Calculated properties

Within r2SCAN meta-GGA, the neutral aluminum self-interstitial (Al_i) in Al1 F6 Fe1 in No. 163 (simulation box of 48 atoms) is found to have a maximum change in position of a host atom of 0.314 Å.
Within r2SCAN meta-GGA, neutral hydrogen in an interstitial position (H_i) in Cd4 Fe1 O1 Se4 in No. 82 (simulation box of 30 atoms) is found to have a maximum change in position of a host atom of 1.033 Å.
Neutral copper in an interstitial position (Cu_i) in Be1 S2 Zn1 in No. 33 (simulation box of 32 atoms) was studied in r2SCAN meta-GGA, where its maximum change in position of a host atom equals 0.108 Å.
Within r2SCAN meta-GGA, neutral hydrogen in an interstitial position (H_i) in Pb2 S1 Se1 in No. 8 (simulation box of 36 atoms) is found to have a maximum change in position of a host atom of 0.299 Å.
Within DFT (PBEsol), a neutral H interstitial in V2TaNb2C5 in C2/m (30-atom cell) is found to have a maximum change in position of a host atom of 0.310 Å.
Within r2SCAN meta-GGA, neutral oxygen in an interstitial position (O_i) in rubidium tetrachloroaurate in No. 15 (simulation box of 36 atoms) is found to have a maximum change in position of a host atom of 0.938 Å.
Within r2SCAN meta-GGA, a neutral nitrogen vacancy defect (Vac_N) (site 1 of 3) in Ca2 N4 Sr1 W1 in No. 31 (simulation box of 32 atoms) is found to have a maximum change in position of a host atom of 0.357 Å.
Within r2SCAN meta-GGA, neutral hydrogen in an interstitial position (H_i) in Al1 C4 Ta1 Ti6 in No. 187 (simulation box of 48 atoms) is found to have a maximum change in position of a host atom of 0.059 Å.
Within r2SCAN+D3(BJ), neutral hydrogen in an interstitial position (H_i) in Hf1 Se8 Ta1 Ti2 in No. 8 (simulation box of 36 atoms) is found to have a maximum change in position of a host atom of 0.184 Å.
A neutral oxygen vacancy defect (Vac_O) (site 4 of 8) in Al1 La1 O8 Ta2 in No. 8 (simulation box of 48 atoms) was studied in r2SCAN meta-GGA, where its maximum change in position of a host atom equals 0.644 Å.
Within HSE06 hybrid DFT, a neutral oxygen vacancy defect (Vac_O) (site 2 of 4) in Ge2 O7 Sn1 Zr1 in No. 5 (simulation box of 33 atoms) is found to have a maximum change in position of a host atom of 0.370 Å.
A neutral H interstitial in BaIrRhB2 in I-4m2 (25-atom cell) was studied in r2SCAN meta-GGA, where its maximum change in position of a host atom equals 0.185 Å.
Within r2SCAN+rVV10, the neutral selenium self-interstitial (Se_i) in Mo3 Se5 Te3 W1 in No. 6 (simulation box of 24 atoms) is found to have a maximum change in position of a host atom of 1.637 Å.
Within DFT (PBEsol), neutral oxygen in an interstitial position (O_i) in As1 Au1 Sr1 in No. 187 (simulation box of 36 atoms) is found to have a maximum change in position of a host atom of 0.361 Å.
The neutral scandium self-interstitial (Sc_i) in Bi2 Pt1 Sc6 in No. 157 (simulation box of 27 atoms) was studied in r2SCAN meta-GGA, where its maximum change in position of a host atom equals 0.735 Å.
Within DFT (PBEsol), neutral oxygen in an interstitial position (O_i) in Cr1 Pt3 in No. 139 (simulation box of 32 atoms) is found to have a maximum change in position of a host atom of 0.253 Å.
Within r2SCAN meta-GGA, the neutral iridium self-interstitial (Ir_i) in Ge4 Ir1 Rh3 in No. 6 (simulation box of 32 atoms) is found to have a maximum change in position of a host atom of 0.350 Å.
A neutral iridium vacancy defect (Vac_Ir) in Al1 Co1 Ir1 Ti1 in No. 99 (simulation box of 32 atoms) was studied in r2SCAN meta-GGA, where its maximum change in position of a host atom equals 0.127 Å.
Within r2SCAN meta-GGA, neutral helium in an interstitial position (He_i) in Mn1 O8 Rh2 Te1 in No. 10 (simulation box of 24 atoms) is found to have a maximum change in position of a host atom of 0.202 Å.
Within r2SCAN meta-GGA, neutral carbon in an interstitial position (C_i) in La3 O2 Sn1 in No. 139 (simulation box of 30 atoms) is found to have a maximum change in position of a host atom of 0.419 Å.
Within r2SCAN meta-GGA, a neutral H interstitial in BaCuSi2O6 in I4/mmm (40-atom cell) is found to have a maximum change in position of a host atom of 0.139 Å.
Within r2SCAN meta-GGA, a neutral Cu interstitial in Cd3ZnS4 in Pm (32-atom cell) is found to have a maximum change in position of a host atom of 0.106 Å.
Within r2SCAN meta-GGA, the neutral oxygen self-interstitial (O_i) in potassium silver carbonate in No. 54 (simulation box of 24 atoms) is found to have a maximum change in position of a host atom of 0.374 Å.
Within DFT (PBEsol), the neutral palladium self-interstitial (Pd_i) in Ge2 La1 Mn1 Pd1 in No. 119 (simulation box of 25 atoms) is found to have a maximum change in position of a host atom of 0.415 Å.